Calculated properties

* rock salt-type AlN:Fe (4.17% of cations), stress-free, one quasi-random Al46Fe2N48 cell: HSE06 on r²SCAN+rVV10 geometries (remark: this method missed its lab check) calculated band-gap energy (counting any defect levels) 2.6 eV